According to hybrid DFT (HSE06), IrMo6Pt (#200) has a DOS near EF (about ±0.2 eV) of 0.896 states/eV per atom.
According to hybrid DFT (HSE06), InPd5 (#189) (on the lattice of Ag5In) has a DOS near EF (about ±0.2 eV) of 0.457 states/eV per atom.